Relaxed structures from a DFT study of these cases:
- an O vacancy with 2 N in place of 2 O beside it near the interface of amorphous HfO2 on amorphous In2O3
- an O vacancy near the interface of amorphous HfO2 on amorphous In2O3

They can include metastable forms and reference structures, such as a clean host or a free molecule. Learned potentials proposed many of the starting structures, and made any amorphous part.

A periodic cell (Hf40In52N2O155, charge +6), relaxed in r2SCAN:
249
Lattice="11 0 0 0 11 0 0 0 26.2338" pbc="T T T"
O 7.611 3.747 0.034
O 10.89 9.539 0.047
Hf 5.709 5.435 0.322
Hf 7.62 8.204 0.309
O 5.735 9.451 0.322
O 3.948 6.402 0.358
O 9.476 7.28 0.433
O 0.948 0.863 0.526
O 2.415 3.711 0.575
In 9.669 0.215 0.651
O 7.617 0.946 0.701
In 1.829 5.71 0.746
O 10.604 4.629 0.858
O 2.83 9.957 0.992
In 0.664 2.821 1.259
In 3.959 8.261 1.312
In 5.641 0.331 1.444
O 6.61 6.969 1.548
O 3.741 1.468 1.608
O 8.602 9.478 1.679
O 9.828 1.943 1.919
In 10.82 8.405 1.927
O 1.822 7.526 2.02
In 7.876 2.855 2.062
O 5.51 4.561 2.079
In 2.106 0.234 2.464
O 6.131 1.949 2.722
O 1.285 4.987 2.791
In 4.301 3.041 2.855
In 10.171 5.254 3.005
O 8.153 4.709 3.116
O 0.263 10.177 3.086
O 1.321 2.062 3.191
O 4.386 7.494 3.322
O 5.606 10.234 3.317
In 6.271 6.068 3.426
In 7.492 9.335 3.382
O 10.196 7.272 3.598
In 2.426 6.545 3.798
In 10.304 1.568 3.984
O 8.284 2.073 4.155
O 3.6 4.545 4.206
O 7.267 7.617 4.387
O 2.746 10.64 4.467
In 1.667 3.681 4.556
O 10.502 3.689 4.608
In 6.398 1.013 4.687
O 4.415 2.029 4.741
In 4.319 9.114 4.797
O 7.948 10.523 4.973
In 0.903 9.662 5.055
In 8.161 3.846 5.24
O 6.321 5.118 5.32
O 2.375 8.121 5.266
In 9.072 7.477 5.442
O 1.453 5.644 5.551
O 10.77 0.497 5.687
In 4.801 3.748 5.917
O 9.079 5.525 5.959
In 3.27 0.897 6.157
O 5.165 10.743 6.184
O 1.865 2.532 6.301
O 6.714 2.562 6.267
O 10.447 8.826 6.384
O 4.745 7.955 6.589
In 10.878 4.848 6.725
In 9.092 10.494 6.655
In 2.787 6.716 6.925
In 6.145 6.398 7.039
O 7.698 7.98 7.086
O 4.303 5.25 7.315
In 0.436 1.589 7.526
O 4.237 2.333 7.57
O 9.946 3.122 7.572
O 1.997 10.843 7.599
In 5.835 9.424 7.791
In 6.14 1.486 7.944
O 1.606 4.896 8.07
O 7.529 10.846 8.065
O 10.295 0.014 8.369
O 9.991 5.973 8.459
O 1.752 7.616 8.465
In 0.598 9.308 8.514
O 7.325 5.26 8.569
In 3.048 3.611 8.667
In 8.394 7.235 8.918
O 6.061 7.804 9.127
O 4.856 10.947 9.075
In 9.109 4.033 9.266
O 1.63 2.064 9.354
In 0.772 6.062 9.52
In 2.829 0.275 9.602
O 9.783 8.748 9.633
O 6.511 2.469 9.735
In 8.844 10.796 9.922
O 4.133 4.593 10.124
In 6.154 4.565 10.131
O 1.624 9.778 10.402
O 9.478 1.804 10.462
O 10.758 4.439 10.51
In 5.64 0.917 10.902
O 6.972 10.254 10.865
In 0.479 2.512 11.09
O 8.127 7.168 11.101
In 6.277 8.162 11.102
O 7.963 4.306 11.23
O 3.661 1.249 11.332
O 0.754 6.932 11.391
In 9.892 8.087 11.692
O 2.001 4.013 11.849
O 5.835 6.039 11.894
In 2.053 8.522 12.004
In 8.445 2.514 12.141
In 3.737 5.217 12.05
O 9.25 10.122 12.054
O 6.709 1.469 12.615
In 0.286 5.163 12.592
O 0.871 1.182 12.798
In 7.713 5.682 12.829
O 10.266 3.37 12.895
O 3.487 7.113 12.852
O 6.069 9.035 13.002
In 2.97 2.118 13.077
In 7.474 10.593 13.142
O 9.554 6.571 13.324
O 0.306 8.662 13.298
O 3.178 9.616 13.325
O 4.313 3.795 13.476
In 10.565 10.582 13.568
O 9.128 1.343 13.888
Hf 4.66 8.29 14.092
O 1.567 3.32 14.242
O 7.181 3.991 14.345
O 0.874 6.006 14.495
Hf 10.962 2.242 14.57
O 3.658 1.053 14.818
O 9.22 9.311 14.902
Hf 10.508 7.558 14.996
O 6.083 7.243 15.128
In 2.352 10.287 15.082
O 7.045 0.309 15.176
Hf 5.274 3.984 15.168
O 0.6 0.355 15.321
Hf 7.982 2.297 15.465
O 9.805 3.622 15.517
Hf 1.573 4.574 15.73
N 3.784 6.338 15.682
O 4.257 9.505 15.723
O 1.295 8.421 15.825
O 9.084 6.403 16.098
Hf 5.075 0.388 16.172
O 5.914 2.404 16.179
O 3.385 3.962 16.296
O 9.353 1.104 16.442
N 3.401 7.004 16.469
Hf 8.356 10.28 16.583
O 1.028 2.598 16.683
O 5.87 5.122 16.76
Hf 7.062 6.923 16.854
Hf 9.508 4.723 17.196
O 0.548 5.348 17.226
O 8.09 3.187 17.337
O 8.191 8.455 17.407
O 10.271 9.937 17.418
O 6.302 10.327 17.382
Hf 0.179 0.7 17.519
O 3.824 0.916 17.699
Hf 2.791 2.662 17.837
Hf 1.955 8.29 17.752
O 1.798 10.277 17.824
Hf 6.47 3.917 18.207
O 0.209 7.568 18.25
O 7.837 5.562 18.356
O 5.972 7.509 18.541
O 4.601 3.247 18.616
O 8.286 10.536 18.84
O 1.548 1.447 19.02
O 10.298 4.303 19.016
O 2.556 6.521 18.993
Hf 9.764 8.799 19.031
O 10.088 1.5 19.079
Hf 6.56 9.447 19.19
O 2.096 3.856 19.437
Hf 0.732 5.78 19.373
O 3.154 8.874 19.422
Hf 3.024 10.923 19.525
O 8.13 8.095 19.871
O 5.044 10.629 19.927
Hf 0.216 2.854 20.13
O 6.082 4.573 20.131
Hf 7.071 6.489 20.285
O 10.418 10.054 20.416
Hf 8.837 0.674 20.48
O 7.136 1.928 20.52
Hf 4.152 3.576 20.533
Hf 3.607 7.242 20.619
O 10.9 7.439 20.632
O 3.647 1.615 20.78
O 5.498 7.417 21.147
O 7.197 10.308 21.149
O 0.339 4.875 21.217
O 8.508 5.234 21.157
O 1.906 10.665 21.294
O 9.496 2.546 21.377
O 3.481 5.213 21.476
Hf 5.672 0.755 21.573
Hf 7.471 3.592 21.806
Hf 0.667 9.12 21.841
O 0.956 2.423 21.994
O 2.424 7.96 21.98
O 5.399 2.912 22.125
Hf 9.8 6.489 22.169
O 7.854 7.49 22.206
O 9.278 0.206 22.458
Hf 2.467 1.101 22.744
O 4.249 10.968 22.738
O 6.355 5.106 22.82
O 9.92 8.553 22.817
Hf 1.264 4.4 23.021
Hf 8.056 9.637 22.977
O 0.625 6.454 23.18
Hf 10.191 1.83 23.326
O 2.994 3.046 23.277
Hf 6.302 7.053 23.404
O 6.761 0.504 23.529
Hf 4.404 4.574 23.452
O 8.163 3.035 23.588
O 4.377 6.673 23.593
O 6.137 9.047 23.638
O 0.782 0.62 23.82
O 1.059 9.04 23.919
Hf 2.463 7.348 24.055
O 10.813 3.692 24.159
O 9.288 6.26 24.153
O 2.571 5.258 24.289
Hf 4.94 10.383 24.588
O 3.091 0.689 24.778
Hf 10.393 7.939 24.885
O 3.406 9.04 24.883
O 8.522 9.11 24.912
O 9.303 1.274 25.072
Hf 7.34 1.863 25.096
O 5.017 3.96 25.261
O 6.791 6.683 25.305
In 9.323 4.688 25.456
Hf 1.687 10.347 25.486
O 5.423 1.166 25.636
O 1.155 7.154 25.656
In 3.641 2.38 25.866

A periodic cell (Hf40In52N2O155, charge +4), relaxed in r2SCAN:
249
Lattice="11 0 0 0 11 0 0 0 26.2338" pbc="T T T"
O 7.706 3.709 0.021
O 10.878 9.531 0.024
Hf 5.689 5.453 0.336
Hf 7.673 8.16 0.271
O 5.746 9.445 0.332
O 3.937 6.398 0.39
O 9.502 7.224 0.352
O 0.978 0.889 0.529
O 10.865 4.579 0.477
In 9.732 0.23 0.662
O 7.661 0.921 0.723
In 1.758 5.662 0.675
O 2.649 3.701 0.892
O 2.733 9.843 1.044
In 0.696 2.872 1.317
In 4.002 8.254 1.306
In 5.673 0.331 1.433
O 3.753 1.349 1.582
O 6.624 7.003 1.578
O 8.623 9.436 1.656
O 9.845 1.985 1.924
In 10.794 8.369 1.879
O 1.732 7.402 2.025
In 7.883 2.879 2.063
O 5.555 4.573 2.104
In 2.102 0.213 2.466
O 6.101 1.987 2.69
In 4.215 3.057 2.729
O 1.05 4.894 2.838
O 0.214 10.203 3.052
O 1.325 2.022 3.229
O 8.174 4.697 3.171
O 4.35 7.49 3.324
In 7.493 9.286 3.342
O 5.613 10.227 3.314
In 10.124 5.369 3.51
In 6.316 6.038 3.453
O 10.105 7.474 3.686
In 2.41 6.472 3.762
In 10.278 1.501 3.962
O 8.25 2.026 4.142
O 3.533 4.539 4.141
O 7.168 7.639 4.444
O 2.687 10.597 4.492
In 6.343 0.975 4.639
In 1.629 3.629 4.582
O 4.338 2.022 4.679
O 10.473 3.526 4.785
In 4.279 9.085 4.804
In 0.806 9.589 5.005
O 7.923 10.467 4.968
O 2.3 8.078 5.218
In 8.139 3.763 5.314
O 6.327 5.095 5.395
O 1.358 5.618 5.514
O 9.22 5.557 5.644
In 8.934 7.575 5.574
O 10.757 0.485 5.698
In 4.771 3.717 5.85
In 3.22 0.88 6.149
O 5.109 10.715 6.185
O 6.673 2.489 6.252
O 1.855 2.57 6.378
O 10.376 8.87 6.447
O 4.634 7.936 6.626
In 9.042 10.575 6.664
In 10.824 4.824 6.769
In 2.663 6.735 6.903
O 4.153 5.209 7.23
In 5.989 6.35 7.16
O 7.56 7.901 7.174
In 0.388 1.602 7.541
O 4.211 2.336 7.534
O 9.832 3.118 7.575
O 1.935 10.899 7.639
In 6.059 1.437 7.947
In 5.74 9.381 7.855
O 1.516 4.973 8.088
O 7.453 10.807 8.065
O 10.2 0.071 8.399
O 9.843 5.977 8.405
O 1.649 7.679 8.438
In 0.507 9.375 8.547
In 2.989 3.657 8.572
O 7.222 5.192 8.611
In 8.236 7.217 9.038
O 4.776 10.933 9.074
O 5.905 7.73 9.18
In 9.043 3.983 9.315
O 1.583 2.14 9.359
In 0.623 6.167 9.498
In 2.773 0.347 9.63
O 9.688 8.75 9.639
O 6.494 2.351 9.755
In 8.724 10.805 9.95
O 4.096 4.541 10.073
In 6.11 4.405 10.202
O 1.526 9.882 10.424
O 9.473 1.832 10.489
O 10.706 4.514 10.492
O 6.868 10.111 10.86
In 5.616 0.807 10.955
In 0.464 2.617 11.111
O 7.965 4.225 11.233
O 7.974 7.211 11.16
In 5.931 7.994 11.221
O 3.647 1.241 11.374
O 0.657 7.031 11.371
In 9.763 8.155 11.723
O 1.963 4.133 11.868
O 5.84 5.84 11.922
In 3.703 5.311 11.975
In 2.016 8.597 11.986
O 9.193 10.229 12.037
In 8.471 2.468 12.231
O 3.764 7.399 12.217
O 6.766 1.348 12.614
In 0.212 5.266 12.577
O 0.932 1.348 12.825
In 7.728 5.621 12.819
O 10.28 3.455 12.924
In 2.967 2.249 13.086
O 5.953 8.97 13.083
In 7.417 10.433 13.219
O 9.471 6.637 13.323
O 0.205 8.789 13.259
O 4.346 3.844 13.385
O 3.022 9.476 13.548
In 10.564 10.751 13.486
O 9.215 1.426 13.977
O 7.184 3.999 14.311
Hf 4.57 8.293 14.335
O 1.623 3.584 14.356
O 0.79 6.234 14.363
Hf 0.094 2.407 14.662
O 3.659 1.14 14.797
O 9.048 9.361 14.822
N 3.619 6.414 15.002
Hf 10.482 7.726 14.981
Hf 5.235 4.054 15.131
O 7.023 0.351 15.187
In 2.308 10.407 15.219
O 0.51 0.392 15.275
O 6.184 7.636 15.386
Hf 8.011 2.316 15.505
O 9.735 3.606 15.543
Hf 1.928 5.121 15.592
O 1.226 8.5 15.805
O 4.226 9.668 15.862
N 3.184 6.941 16.048
Hf 5.076 0.506 16.16
O 5.935 2.513 16.204
O 9.141 6.485 16.175
O 3.456 3.91 16.262
O 9.265 1.067 16.569
Hf 8.346 10.275 16.575
O 0.998 2.379 16.686
O 5.886 5.23 16.685
Hf 7.16 6.962 16.919
O 0.69 5.237 17.138
Hf 9.577 4.734 17.194
O 10.288 9.85 17.274
O 8.109 3.216 17.374
O 6.338 10.478 17.427
Hf 0.168 0.657 17.539
Hf 2.226 8.205 17.6
O 8.203 8.5 17.617
O 3.817 0.999 17.69
O 1.858 10.244 17.749
Hf 2.728 2.72 17.759
Hf 6.441 3.959 18.122
O 0.445 7.544 18.189
O 7.83 5.514 18.356
O 4.579 3.291 18.602
O 6.168 7.579 18.752
O 2.772 6.463 18.935
O 8.38 10.466 18.913
O 1.555 1.435 19.044
O 10.372 4.337 18.986
Hf 9.949 8.727 18.963
O 10.102 1.504 19.096
Hf 6.575 9.569 19.16
Hf 0.906 5.766 19.296
O 2.107 3.871 19.413
O 3.252 8.873 19.376
Hf 3.031 10.947 19.466
O 5.06 10.693 19.899
O 8.94 7.35 19.967
Hf 0.238 2.866 20.124
O 6.131 4.535 20.13
Hf 7.163 6.421 20.28
O 10.517 10.018 20.362
Hf 8.909 0.636 20.501
Hf 4.173 3.575 20.513
O 7.196 1.856 20.593
Hf 3.651 7.262 20.617
O 0.41 7.457 20.643
O 3.682 1.63 20.797
O 7.2 10.229 21.124
O 0.354 4.91 21.167
O 5.497 7.195 21.233
O 8.514 5.138 21.263
O 1.984 10.674 21.263
O 9.573 2.506 21.397
Hf 5.684 0.753 21.582
O 3.408 5.122 21.579
Hf 7.487 3.54 21.845
Hf 0.796 9.11 21.814
Hf 9.872 6.556 21.926
O 1.084 2.461 21.954
O 5.396 2.881 22.14
O 7.817 7.563 22.104
O 2.635 8.031 22.079
O 9.306 0.167 22.458
O 9.973 8.551 22.695
Hf 2.509 1.093 22.756
O 4.277 10.942 22.75
O 6.381 5.016 22.909
Hf 8.07 9.597 22.95
Hf 1.309 4.438 22.97
O 0.652 6.474 23.176
Hf 10.241 1.805 23.325
Hf 6.369 6.981 23.393
O 6.792 0.457 23.523
O 3.013 2.975 23.5
Hf 4.423 4.528 23.503
O 8.205 2.994 23.614
O 4.453 6.597 23.729
O 6.159 8.983 23.673
O 0.823 0.606 23.793
O 1.095 9.034 23.904
O 10.829 3.678 24.018
O 9.272 6.269 23.971
Hf 2.53 7.338 24.079
O 2.559 5.241 24.355
Hf 4.979 10.357 24.591
O 3.116 0.614 24.813
Hf 10.427 7.875 24.772
O 3.446 9.012 24.935
O 8.567 9.044 24.856
O 9.344 1.23 25.062
Hf 7.385 1.834 25.115
O 5.037 3.943 25.33
In 9.355 4.682 25.305
O 6.84 6.63 25.328
Hf 1.701 10.287 25.504
O 5.456 1.161 25.62
O 1.193 7.225 25.65
In 3.614 2.357 25.841

A periodic cell (Hf40In52N2O155, charge +5, net moment 1 μB), relaxed in r2SCAN:
249
Lattice="11 0 0 0 11 0 0 0 26.2338" pbc="T T T"
O 7.617 3.727 0.034
O 10.893 9.517 0.044
Hf 5.708 5.421 0.318
Hf 7.629 8.18 0.3
O 5.742 9.44 0.327
O 3.947 6.388 0.364
O 9.48 7.258 0.429
O 0.945 0.846 0.528
O 2.428 3.696 0.597
In 9.674 0.198 0.653
O 7.617 0.93 0.704
In 1.828 5.695 0.75
O 10.602 4.612 0.856
O 2.829 9.941 1.001
In 0.662 2.807 1.255
In 3.964 8.25 1.307
In 5.633 0.328 1.438
O 6.607 6.962 1.548
O 3.736 1.458 1.591
O 8.608 9.462 1.671
O 9.823 1.931 1.92
In 10.817 8.392 1.925
O 1.818 7.516 2.018
In 7.871 2.848 2.061
O 5.511 4.557 2.083
In 2.104 0.229 2.462
O 6.122 1.946 2.718
In 4.285 3.037 2.836
O 1.273 4.987 2.793
In 10.161 5.253 3.014
O 8.143 4.706 3.117
O 0.257 10.173 3.079
O 1.322 2.06 3.191
O 4.381 7.493 3.325
O 5.596 10.234 3.314
In 6.263 6.069 3.432
In 7.485 9.34 3.368
O 10.182 7.273 3.599
In 2.421 6.545 3.798
In 10.297 1.572 3.984
O 8.275 2.077 4.157
O 3.593 4.544 4.193
O 7.256 7.628 4.379
O 2.733 10.646 4.474
In 1.658 3.684 4.556
O 10.497 3.683 4.605
In 6.386 1.012 4.688
O 4.402 2.031 4.732
In 4.311 9.117 4.801
O 7.945 10.527 4.961
In 0.886 9.665 5.051
In 8.149 3.85 5.245
O 6.315 5.134 5.339
O 2.358 8.129 5.257
O 1.446 5.648 5.549
In 9.046 7.489 5.45
O 10.771 0.511 5.689
In 4.796 3.753 5.903
O 9.088 5.53 5.93
In 3.261 0.905 6.161
O 5.149 10.739 6.181
O 1.863 2.557 6.314
O 6.704 2.561 6.266
O 10.423 8.842 6.375
O 4.721 7.957 6.594
In 10.87 4.865 6.737
In 9.083 10.516 6.652
In 2.766 6.74 6.927
In 6.112 6.397 7.09
O 7.672 7.972 7.096
O 4.269 5.249 7.302
In 0.436 1.613 7.541
O 4.233 2.347 7.562
O 9.945 3.142 7.584
O 1.989 10.886 7.623
In 5.816 9.43 7.809
In 6.125 1.499 7.959
O 7.513 10.859 8.048
O 1.594 4.948 8.081
O 10.272 0.052 8.368
O 9.97 5.988 8.45
O 1.74 7.668 8.461
In 0.589 9.361 8.542
In 3.046 3.653 8.637
O 7.314 5.246 8.592
In 8.376 7.247 8.933
O 6.007 7.786 9.121
O 4.846 10.965 9.078
In 9.11 4.029 9.299
O 1.635 2.116 9.368
In 0.742 6.126 9.517
In 2.836 0.334 9.631
O 9.769 8.778 9.62
O 6.527 2.439 9.759
In 8.819 10.838 9.924
O 4.147 4.57 10.116
In 6.171 4.525 10.173
O 1.599 9.857 10.42
O 9.504 1.852 10.482
O 10.764 4.493 10.515
O 6.965 10.201 10.824
In 5.666 0.878 10.941
In 0.502 2.586 11.117
O 8.102 7.189 11.082
In 6.218 8.132 11.113
O 7.984 4.293 11.268
O 3.691 1.265 11.371
O 0.706 7.002 11.381
In 9.842 8.146 11.693
O 1.998 4.069 11.895
O 5.849 6.003 11.885
In 3.737 5.263 12.018
In 2.02 8.581 12.012
O 9.257 10.212 12.021
In 8.493 2.517 12.213
O 6.788 1.398 12.62
In 0.239 5.237 12.584
O 3.562 7.231 12.623
O 0.946 1.312 12.844
O 10.307 3.426 12.94
In 7.691 5.677 12.871
O 6.023 9.047 12.99
In 2.984 2.196 13.105
In 7.504 10.513 13.214
O 9.491 6.636 13.321
O 0.246 8.754 13.277
O 3.103 9.595 13.428
O 4.331 3.845 13.453
In 10.592 10.708 13.51
O 9.204 1.393 13.956
Hf 4.625 8.285 14.129
O 7.18 3.984 14.341
O 1.604 3.531 14.373
O 0.825 6.202 14.392
Hf 0.072 2.345 14.671
O 3.659 1.111 14.841
O 9.086 9.371 14.815
Hf 10.442 7.682 14.98
O 6.17 7.31 15.104
O 7.027 0.329 15.191
Hf 5.259 3.973 15.18
In 2.336 10.325 15.182
O 0.549 0.344 15.298
N 3.629 6.51 15.329
Hf 8.014 2.3 15.502
O 9.738 3.589 15.537
Hf 1.845 5.005 15.626
O 4.277 9.546 15.742
O 1.211 8.46 15.841
O 9.114 6.427 16.117
Hf 5.08 0.416 16.183
O 5.945 2.43 16.235
O 3.439 3.911 16.29
N 3.155 6.901 16.324
O 9.301 1.071 16.537
Hf 8.32 10.283 16.585
O 1.001 2.378 16.694
O 5.854 5.147 16.732
Hf 7.054 6.922 16.837
Hf 9.547 4.725 17.18
O 0.652 5.206 17.151
O 10.26 9.844 17.342
O 8.109 3.209 17.377
O 8.151 8.458 17.427
O 6.303 10.365 17.417
Hf 0.163 0.642 17.547
O 3.804 0.926 17.704
Hf 2.011 8.219 17.722
Hf 2.733 2.664 17.773
O 1.821 10.238 17.783
Hf 6.451 3.921 18.17
O 0.252 7.474 18.231
O 7.834 5.562 18.348
O 4.585 3.229 18.605
O 5.971 7.499 18.563
O 8.319 10.504 18.852
O 10.329 4.304 19.001
O 2.612 6.476 19.005
Hf 9.794 8.743 18.987
O 1.541 1.407 19.061
O 10.084 1.484 19.101
Hf 6.588 9.425 19.187
O 2.086 3.83 19.427
Hf 0.787 5.729 19.373
O 3.122 8.851 19.435
Hf 3.023 10.911 19.502
O 8.173 8.057 19.874
O 5.045 10.593 19.928
Hf 0.223 2.827 20.133
O 6.095 4.536 20.124
Hf 7.089 6.458 20.254
O 10.461 10.008 20.364
Hf 8.85 0.638 20.483
O 7.153 1.881 20.549
Hf 4.153 3.539 20.505
Hf 3.629 7.224 20.615
O 10.942 7.4 20.626
O 3.658 1.583 20.799
O 0.353 4.847 21.223
O 8.515 5.207 21.156
O 5.518 7.359 21.163
O 7.201 10.267 21.152
O 1.92 10.637 21.304
O 9.51 2.521 21.391
O 3.478 5.163 21.489
Hf 5.672 0.721 21.566
Hf 7.476 3.563 21.801
Hf 0.687 9.085 21.816
O 0.982 2.403 21.998
O 2.444 7.924 21.987
O 5.398 2.886 22.122
Hf 9.818 6.465 22.152
O 7.872 7.47 22.212
O 9.31 0.16 22.45
Hf 2.477 1.064 22.75
O 4.262 10.932 22.748
O 6.371 5.064 22.84
O 9.942 8.526 22.803
Hf 1.277 4.372 23.028
Hf 8.068 9.6 22.97
O 0.632 6.422 23.187
Hf 10.201 1.801 23.327
O 3 2.996 23.356
Hf 4.414 4.541 23.441
Hf 6.314 7.018 23.391
O 6.777 0.468 23.534
O 8.17 3.009 23.59
O 4.389 6.639 23.598
O 6.149 9.012 23.649
O 0.792 0.6 23.833
O 1.073 9.015 23.914
O 9.299 6.236 24.145
Hf 2.477 7.321 24.055
O 10.823 3.66 24.165
O 2.58 5.234 24.294
Hf 4.953 10.354 24.593
O 3.1 0.643 24.787
Hf 10.404 7.912 24.873
O 3.418 9.004 24.9
O 8.539 9.083 24.907
O 9.307 1.242 25.069
Hf 7.344 1.836 25.09
O 5.022 3.947 25.267
O 6.8 6.66 25.305
In 9.325 4.663 25.446
Hf 1.692 10.315 25.486
O 5.423 1.153 25.626
O 1.162 7.135 25.656
In 3.628 2.37 25.831

A periodic cell (Hf40In52N2O155, charge +5, net moment 1 μB), relaxed in r2SCAN:
249
Lattice="11 0 0 0 11 0 0 0 26.2338" pbc="T T T"
O 7.691 3.718 0.019
O 10.866 9.533 0.027
Hf 5.684 5.45 0.333
O 9.483 7.219 0.349
Hf 7.651 8.168 0.275
O 5.732 9.444 0.33
O 3.931 6.396 0.374
O 0.966 0.889 0.525
O 10.838 4.595 0.535
In 9.713 0.23 0.658
O 7.649 0.927 0.721
In 1.756 5.665 0.693
O 2.632 3.703 0.875
O 2.733 9.866 1.03
In 0.692 2.863 1.304
In 3.968 8.25 1.302
In 5.671 0.327 1.437
O 3.757 1.359 1.591
O 6.621 6.989 1.566
O 8.617 9.438 1.651
O 9.842 1.978 1.921
In 10.806 8.376 1.873
O 1.76 7.426 2.022
In 7.885 2.878 2.06
O 5.556 4.568 2.098
In 2.105 0.219 2.464
O 6.111 1.982 2.695
In 4.233 3.054 2.745
O 1.089 4.92 2.845
O 0.223 10.204 3.056
O 1.33 2.031 3.218
O 8.184 4.699 3.159
O 4.364 7.491 3.316
In 7.5 9.3 3.345
O 5.62 10.234 3.322
In 6.318 6.044 3.442
In 10.139 5.355 3.473
O 10.141 7.458 3.666
In 2.425 6.482 3.767
In 10.291 1.504 3.96
O 8.267 2.034 4.145
O 3.558 4.544 4.149
O 7.197 7.636 4.426
O 2.708 10.606 4.486
In 6.366 0.987 4.643
In 1.654 3.632 4.574
O 4.361 2.03 4.689
O 10.499 3.534 4.772
In 4.296 9.092 4.79
In 0.837 9.599 5.002
O 7.946 10.476 4.966
O 2.326 8.086 5.226
In 8.155 3.779 5.3
O 6.345 5.105 5.378
O 1.4 5.618 5.527
In 8.979 7.578 5.53
O 9.244 5.56 5.639
O 10.786 0.492 5.695
In 4.789 3.729 5.858
In 3.247 0.886 6.147
O 5.137 10.731 6.18
O 6.694 2.514 6.25
O 1.883 2.57 6.37
O 10.411 8.869 6.441
O 4.673 7.95 6.609
In 9.078 10.575 6.654
In 10.857 4.815 6.752
In 2.705 6.732 6.903
In 6.037 6.375 7.117
O 7.611 7.923 7.137
O 4.206 5.223 7.252
In 0.422 1.609 7.535
O 4.238 2.339 7.544
O 9.865 3.119 7.582
O 1.977 10.894 7.64
In 5.779 9.412 7.815
In 6.102 1.466 7.947
O 1.551 4.95 8.09
O 7.495 10.833 8.056
O 10.251 0.071 8.391
O 9.907 5.962 8.389
O 1.699 7.664 8.449
In 0.561 9.368 8.526
In 3.023 3.649 8.588
O 7.274 5.226 8.591
In 8.335 7.223 8.965
O 5.958 7.768 9.141
O 4.823 10.949 9.083
In 9.063 3.987 9.313
O 1.608 2.13 9.364
In 0.672 6.145 9.496
In 2.809 0.34 9.63
O 9.746 8.757 9.623
O 6.52 2.417 9.745
In 8.792 10.827 9.929
O 4.114 4.574 10.09
In 6.134 4.49 10.173
O 1.575 9.856 10.421
O 9.48 1.854 10.492
O 10.716 4.516 10.509
O 6.943 10.18 10.838
In 5.649 0.863 10.935
In 0.479 2.608 11.105
O 8.084 7.181 11.104
In 6.18 8.111 11.129
O 7.953 4.271 11.255
O 3.678 1.28 11.355
O 0.694 7.011 11.374
In 9.832 8.148 11.705
O 1.974 4.083 11.884
O 5.838 5.986 11.893
In 3.716 5.277 11.997
In 2.022 8.584 12.006
O 9.238 10.207 12.024
In 8.473 2.51 12.229
O 6.769 1.386 12.616
In 0.227 5.251 12.584
O 3.559 7.238 12.636
O 0.933 1.331 12.83
In 7.711 5.663 12.843
O 10.284 3.443 12.938
O 6.016 9.018 13.005
In 2.969 2.222 13.08
In 7.48 10.5 13.216
O 9.496 6.641 13.331
O 0.249 8.774 13.285
O 4.318 3.862 13.436
O 3.123 9.615 13.407
In 10.586 10.73 13.484
O 9.199 1.393 13.96
Hf 4.612 8.307 14.163
O 7.173 3.989 14.322
O 1.59 3.55 14.359
O 0.837 6.228 14.381
Hf 0.062 2.362 14.668
O 3.655 1.127 14.802
O 9.07 9.346 14.819
Hf 10.482 7.707 14.999
In 2.317 10.351 15.138
O 7.015 0.318 15.184
Hf 5.252 3.998 15.161
O 6.171 7.485 15.242
O 0.532 0.359 15.282
N 3.688 6.471 15.3
Hf 7.999 2.288 15.51
O 9.716 3.58 15.544
Hf 1.851 5.02 15.611
O 1.271 8.485 15.823
O 4.224 9.575 15.775
O 9.121 6.452 16.143
Hf 5.049 0.45 16.159
O 5.926 2.447 16.216
O 3.436 3.913 16.273
N 3.201 6.889 16.28
O 9.266 1.051 16.549
Hf 8.336 10.252 16.574
O 0.988 2.379 16.681
O 5.856 5.184 16.706
Hf 7.124 6.935 16.874
O 0.651 5.213 17.121
Hf 9.533 4.715 17.196
O 10.271 9.842 17.279
O 8.09 3.186 17.378
O 6.304 10.419 17.413
Hf 0.156 0.649 17.547
O 8.187 8.464 17.557
O 3.781 0.949 17.673
Hf 2.109 8.243 17.712
Hf 2.719 2.691 17.772
O 1.791 10.24 17.845
Hf 6.43 3.925 18.151
O 0.344 7.508 18.186
O 7.808 5.506 18.329
O 4.565 3.247 18.61
O 6.139 7.56 18.702
O 8.34 10.435 18.902
O 10.341 4.327 18.983
O 2.692 6.488 18.967
Hf 9.886 8.735 18.975
O 1.536 1.446 19.05
O 10.077 1.489 19.089
Hf 6.527 9.543 19.17
Hf 0.854 5.753 19.335
O 2.085 3.872 19.412
O 3.221 8.874 19.424
Hf 3.005 10.947 19.512
O 5.04 10.696 19.899
O 8.862 7.379 19.961
Hf 0.209 2.854 20.129
O 6.096 4.541 20.121
Hf 7.122 6.424 20.274
O 10.475 10.02 20.369
Hf 8.873 0.631 20.497
Hf 4.145 3.571 20.518
O 7.164 1.863 20.57
O 0.35 7.454 20.646
Hf 3.616 7.242 20.657
O 3.646 1.628 20.805
O 7.18 10.231 21.121
O 0.325 4.899 21.177
O 8.486 5.145 21.244
O 5.485 7.26 21.202
O 1.939 10.681 21.28
O 9.536 2.505 21.384
O 3.405 5.151 21.549
Hf 5.667 0.754 21.592
Hf 7.464 3.543 21.839
Hf 0.755 9.112 21.826
Hf 9.824 6.561 21.95
O 1.032 2.455 21.964
O 5.376 2.884 22.131
O 7.796 7.559 22.119
O 2.588 8.037 22.09
O 9.279 0.174 22.452
O 9.942 8.555 22.704
O 4.249 10.944 22.747
Hf 2.482 1.102 22.765
O 6.349 5.035 22.877
Hf 1.27 4.436 22.99
Hf 8.044 9.604 22.957
O 0.62 6.474 23.179
Hf 10.21 1.811 23.323
O 2.985 2.999 23.45
Hf 6.341 6.992 23.397
O 6.765 0.465 23.514
Hf 4.397 4.538 23.498
O 8.177 2.988 23.6
O 4.419 6.612 23.694
O 6.136 8.994 23.672
O 0.797 0.613 23.804
O 1.064 9.037 23.913
O 10.8 3.681 24.048
O 9.248 6.269 23.98
Hf 2.499 7.343 24.089
O 2.54 5.245 24.35
Hf 4.955 10.361 24.593
O 3.099 0.638 24.808
Hf 10.403 7.882 24.782
O 3.42 9.023 24.928
O 8.547 9.053 24.861
O 9.319 1.229 25.058
Hf 7.367 1.845 25.115
O 5.027 3.942 25.311
In 9.347 4.715 25.349
O 6.818 6.637 25.32
Hf 1.681 10.306 25.499
O 5.445 1.159 25.623
O 1.167 7.214 25.659
In 3.618 2.358 25.858
